the surface reaction (CH3)3CNH2_ads → CH3C(CH2)(CH3)NH2_ads + H_ads on Mo(110) with 5.3 × 10¹⁴ cm⁻² of preadsorbed Br (1.12 nm² surface supercell) was studied in harmonic transition-state theory on r2SCAN+rVV10//rev-vdW-DF2 (remark: the same calculation in rev-vdW-DF2 missed its lab check on clean surfaces' barriers; the layer rearranges into a higher form than its reference, and a lower one may exist; may be too fast, as any rise to the separated fragments isn't counted), where its base-10 logarithm of the forward reaction rate constant in s⁻¹ at 200 °C equals 5.4, its base-10 logarithm of the forward reaction rate constant in s⁻¹ at 300 °C equals 6.6 and its base-10 logarithm of the forward reaction rate constant in s⁻¹ at 400 °C equals 7.5.
Within harmonic transition-state theory on optB88-vdW//rev-vdW-DF2, the reaction Rh(acac)(cod)* + H* → Rh(cod)* + Hacac* on Rh(211) (Hacac: acetylacetone (enol), acac: acetylacetonate, cod: 1,5-cyclooctadiene) (remark: the same calculation in rev-vdW-DF2 missed its lab check on barriers; a lower path, on which other bonds change too, may exist; the barrier may be far too high, as the path may not begin at the reactant's lowest pose; only an estimate, as no saddle converged) is found to have a log₁₀(k1/s⁻¹), forward step, per site with θ = 1 for each adsorbed reactant, T = 200 °C of 5.1, a log₁₀(k1/s⁻¹), forward step, per site with θ = 1 for each adsorbed reactant, T = 300 °C of 6.7, a log₁₀(k1/s⁻¹), forward step, per site with θ = 1 for each adsorbed reactant, T = 400 °C of 7.8 and a log₁₀(k_−1/s⁻¹), reverse step, per site with θ = 1 for each reacting adsorbate, T = 300 °C of 2.7.
the reaction Ru(C6H6)(chd)* → Ru(cyclo[CCHCHCHCHCH])(chd)* + H* on Ru(10-15) precovered with 5.9 O per nm² (1.69 nm² cell, chd: 1,3-cyclohexadiene) was studied in harmonic transition-state theory on optB88-vdW//rev-vdW-DF2 (remark: the same calculation in rev-vdW-DF2 missed its lab check on clean surfaces' barriers; the layer rearranges into a higher form than its reference, and a lower one may exist; an adsorbate's ring lies on the surface, and has nearly left its metal; the search may have missed a lower arrangement of the layer; may be too fast, as any rise to the separated fragments isn't counted), where its base-10 logarithm of the forward reaction rate constant in s⁻¹ at 200 °C equals 8.1, its base-10 logarithm of the forward reaction rate constant in s⁻¹ at 300 °C equals 9.0 and its base-10 logarithm of the forward reaction rate constant in s⁻¹ at 400 °C equals 9.6.
the reaction IrCp(CO)2* → IrCp(CO)* + CO* on Ir(211) precovered with 7.7 NH per nm² (1.82 nm² surface supercell) was studied in harmonic transition-state theory on RPBE//rev-vdW-DF2 (remark: may be too fast, as any rise to the separated fragments isn't counted), where its base-10 logarithm of the forward reaction rate constant in s⁻¹ at 200 °C equals 5.4, its base-10 logarithm of the forward reaction rate constant in s⁻¹ at 300 °C equals 6.7, its base-10 logarithm of the forward reaction rate constant in s⁻¹ at 400 °C equals 7.7 and its log10 of the reactive sticking coefficient at 300 °C, neglecting site blocking by the layer equals -11.3.